At the PW6B95-D3(BJ)//ωB97X-D3(BJ) level, the gas-phase protolysis SnCl4 + CH3OH → Sn(CH3O)Cl3 + HCl (remark: the same calculation in ωB97M-V missed its lab check on activation energies; the saddle lies below the separated products) shows a ΔH‡(298 K) relative to separated reactants on the singlet surface of 50.5 kJ mol⁻¹.

According to rev-vdW-DF2, the band of the wag of SiH2 bonded to Si (mixed with the wag of H bonded to two Si; one mode per cell) at the reacting site after the step Si2H6(g) → Si2H5* + H* (at the two atoms of one dimer (bare Si and bare Ge)) on clean Si(001)-2×1 (2.4 nm² cell) (remark: the product may have lower forms) has a ν̃_harm of 786 cm-1.

According to transition-state theory on HSE06-D3(BJ)//r²SCAN+rVV10, the reaction C2F3O2* + H2 → CF3COOH + H* at a full inhibitor layer of CF3COOH (bound by CF3COOH + OH* → C2O2F3* + H2O; 0.7 per nm²) on methylated amorphous SiO2 as a model for SiOCH, with 2.8 Si–CH3 nm⁻² and 1.4 OH nm⁻² (lateral cell area 1.45 nm², under 10 Pa of gas) (remark: r2SCAN+rVV10 missed its lab check on layers' densities and losses; one patch of a glass that a learned potential made; the slab may have a lower form) has a log10 of the net rate per site in s⁻¹ at 150 °C, ignoring competing reactions of -19.4, a log10 of the net rate per site in s⁻¹ at 250 °C, ignoring competing reactions of -15.3, a log10 of the net rate per site in s⁻¹ at 350 °C, ignoring competing reactions of -12.6 and a log10 of the net rate per site in s⁻¹ at 450 °C, ignoring competing reactions of -10.5.

According to DD-PBE0 on HSE06 geometries, As on the N site in beta-Si3N4 (charge +1, spin 1/2, on the N site with 3 Si at a mean 1.73 Å, about C3h symmetry, nucleus: As with 3 Si at 2.18 Å, part of the defect and with the most spin) (remark: this charge is never the stable one; the isotropic part lacks core polarization) has an A_iso(⁷⁵As) of 131 MHz and a ⁷⁵As anisotropic HFCC (A∥ − A_iso)/2 of 256 MHz.

At the rev-vdW-DF2//r²SCAN+rVV10 level, the reaction Ge2H6(g) → GeH3* + GeH3* (dissociative adsorption) at the two atoms of one dimer (bare Ge and bare Ge) on otherwise H-covered Si0.75Ge0.25(001)-2×1, strained to the lattice of Si (−1.0%) (2.36 nm² cell) (remark: r2SCAN+rVV10 missed its lab check on barriers; one random arrangement of the alloy; other bonds change too; the product isn't quite the equation's) shows a backward reaction barrier of 0.93 eV.

At the r²SCAN on r²SCAN+rVV10 geometries level, a C atom (in C2H6AlCl; bonded to 3 H and Al, and to Ti of the surface; one of 2 alike) of reacted AlMe2Cl (inserted into a surface bond) on clean C54 TiSi2(001) surface (coverage 0.64 × 10¹⁴ cm⁻²) (remark: the thin slab distorts; the surface is metastable, as it has a lower form; other products may be lower) shows a net Bader charge of the carbon atom in the ground state of -0.72 e, a Bader charge of C with the core hole (hole charge included) of -1.36 e, an increase in the adsorbate's Bader electron population with the core hole (an overestimate of the charge transfer) of 0.45 and a range (max − min) of C 1s shifts over like atoms in the initial-state approximation of 0.24 eV.

According to DFT-r2SCAN, hexagonal SiC (4H, P6₃mc) with 1.3×10²¹ Sb atoms/cm³ occupying 2.78% of the C positions (neutral dopant in a periodic supercell, hexagonal site with 4 Si neighbors, undoped r2SCAN lattice parameters, 3m site symmetry, without SOC) (remark: not checked against measurements; another form is close in energy, and other methods may prefer it) has a conduction-band shift ΔEc relative to the undoped crystal, aligned at the host cores of -0.182 eV, a remaining spectral weight at the bottom of the conduction band of 92 % and a Sb share of the CB edge of 5.5 %.

According to ωB97M-V without VV10//ωB97X-D3(BJ), gaseous RuO2F (name: fluorodioxoruthenium) (remark: not checked against measurements) has a rotationally averaged electronic polarisability in the static limit of 6.12 Å^3.

At the ωB97X-D3(BJ) level, gaseous TeO2Br (name: bromodioxotellurium) shows a vibrational wavenumber in the harmonic approximation (mode 1 out of 6, lowest first) of 155 cm-1, a vibrational wavenumber in the harmonic approximation (mode 2 out of 6, lowest first) of 182 cm-1, a vibrational wavenumber in the harmonic approximation (mode 3 out of 6, lowest first) of 245 cm-1, a vibrational wavenumber in the harmonic approximation (mode 4 out of 6, lowest first) of 282 cm-1, a vibrational wavenumber in the harmonic approximation (mode 5 out of 6, lowest first) of 664 cm-1 and a vibrational wavenumber in the harmonic approximation (mode 6 out of 6, lowest first) of 834 cm-1.

According to PBE0-D3(BJ)//ωB97X-D3(BJ), the gas-phase dissociative ionization e⁻ + AlMe2(nBu) → AlMe(nBu) + CH3⁺ + 2 e⁻ (remark: not checked against measurements) has a thermochemical onset at 0 K of 13.38 eV.

At the LDA on r²SCAN+rVV10 geometries level, a free-standing (001) film of 4 cation layers cut from monoclinic (P21/c) Hf0.5Zr0.5O2 (Hf and Zr in alternate planes, with 2 H2O taken up on each face per 27 Å² cell) (remark: not checked against measurements) shows an energy measured from the monoclinic (P21/c) bulk and a reservoir of free H2O at 0 K of -163.7 meV per cation and an energy of the parent bulk crystal relative to the bulk monoclinic (P21/c) phase of 0.3 meV per cation.

At the r²SCAN+rVV10 level, the reaction SiH4 → SiH3* + H* (dissociative adsorption) on adsorbate-free Cu(111) (cell cross-section 0.88 nm² parallel to the surface) shows a TS bond length of the Si–H bond that is cleaved of 1.89 angstrom and a lower bound on the size of the imaginary frequency along the reaction coordinate at the TS of 441 cm-1.

At the r²SCAN+rVV10 on rescaled r²SCAN geometries level, B hopping between interstitial positions in TiAl3 (I4/mmm, No. 139) (remark: not checked against measurements) shows a migration energy Em within the (001) plane excluding ZPE of 1.46 eV and an activation energy for migration in the (001) plane including r2SCAN zero-point energy of 1.44 eV.

According to DFT-r2SCAN, an O atom (bonded to 2 In and 1 Ga; 3.54 Å from the defect) at an O vacancy holding two H (charge 0; as one H on metal and a hydroxyl; the missing O was bonded to 3 In; nearest metals In at 2.0 Å, In at 2.1 Å, In at 2.3 Å, Zn at 3.0 Å and Zn at 3.2 Å) in InGaZnO4 with an amorphous structure (remark: not checked against measurements; a learned potential made the glass; it may ionize in a larger cell; includes a lasting rearrangement of the glass; with the core hole its sign may differ) has a ΔEB(O 1s, initial state) with respect to the pristine-film O average of -0.02 eV and an initial-state contribution to the O 1s binding energy shift, referenced to the same atom with no defect present of 0.37 eV.

At the r²SCAN-D4/SMD//B3LYP-D4 with no outer waters level, the aqueous conversion of [Mo(OH)5(H2O)]⁻ (distorted octahedral, triplet) to [Mo(OH)5]⁻ (trigonal bipyramidal, triplet) (balanced with H2O(l)) (remark: not checked against measurements) shows a ΔG° at 25 °C of -12.2 kJ mol⁻¹.

According to LAK + defect scattering theory, antisite Si on the Pt sublattice in PtSi (Pnma, No. 62) (remark: not checked against measurements; the crystal distorts easily, so it may depend on the cell) has an average residual resistivity per at.% over crystal directions, dilute limit of 48.2 μΩ cm per at.%.